| Formula | Symmetry | System | Functional | Remark | Result |
|---|---|---|---|---|---|
| Ca4SnSiO4 | Pmn2_1 | - | DFT-HSE06 | - | calculated minimum direct band gap 2.03 eV; calculated SOC-corrected band gap 1.79 eV |
| Hf5MnSb3 | P63/mcm | - | DFT-r2SCAN | - | crystal density 11.94 g cm⁻³; decomposition energy (negative if stable) 96 meV/atom; cohesive energy 5.16 eV/atom; density of states at the Fermi energy 0.74 per eV per atom |
| intermetallic Ba2Ir9Al9 | P4/nmm | - | r2SCAN+rVV10 | the magnetic order is undecided | magnetic moment 0.0 μ_B/atom |
| Sr3GeO5 | Pa-3 | - | r2SCAN+rVV10 | - | mean atomic volume 15 Å³ per atom |
| TlGa2(BO3)3 | P-3c1 | - | r2SCAN+rVV10, averaged at 300 K | - | ⟨mh*⟩ 3.17 m₀ |
| Ac2AsSe | P4/mmm | - | DFT-r2SCAN | - | magnetic moment 0.0 μ_B/atom |
| NiGe2F6 | Pa-3 | - | r2SCANh | - | enthalpy of formation -2.3 eV/atom |
| zircon-type ZrSiO4 | - | (100) slab, on: cation | DFT-r2SCAN | - | Ead of H2O on a metal(loid) cation -1.04 eV; Ead of NH3 on a metal(loid) cation -1.20 eV; adsorption energy difference (H2O minus NH3) at a metal or metalloid cation site 0.16 eV |
| KBa31Ti7VN32 | P1 | - | r2SCANh | - | crystal density 5.63 g cm⁻³; decomposition energy (negative if stable) 56 meV/atom |
| wurtzite GaAs | P63mc | - | RPBE | +0.97 eV on another face | ΔE_H (RPBE) 0.76 eV |
| Ga2Ge2O7 | P-1 | - | DFT-HSE06 | - | calculated Eg 4.2 eV |
| CsCl-type MgTl | - | - | DFT-r2SCAN | - | magnetic moment 0.0 μ_B/atom |
| InSbO4 | I41md | - | DFT-r2SCAN | - | magnetic moment 0.0 μ_B/atom |
| InNHBr | Pmn2_1 | - | HSE06+D3 | - | mean atomic volume 16 Å³ per atom |
| rubidium tin arsenide RbSn2As2 | P-3m1 | - | r2SCAN+rVV10 | - | mean atomic volume 30 Å³ per atom |
| barium beryllium oxide BaBeO2 | Cmce | - | DFT-r2SCAN | - | crystal density 5.68 g cm⁻³; decomposition energy (negative if stable) -7 meV/atom; cohesive energy 5.78 eV/atom |